DFT results

Task: estimate the HSE06 result for one added water molecule (whole or as two hydroxyls) in amorphous Ga-Zn oxide (Ga:Zn = 2:1) (at a site beside a void where it rests at charge 0 as two hydroxyls, with O bonded to Zn at 2.03 Å, Zn at 2.10 Å, Zn at 2.11 Å, and O bonded to Ga at 1.88 Å, Zn at 2.09 Å, Fermi level at the conduction band minimum, against water vapour) (remark: a learned potential made the glass; not checked against measurements, and a related check on crystals missed; without dispersion; one site in one model).
Answer: energy of formation for charge state 0 -0.58 eV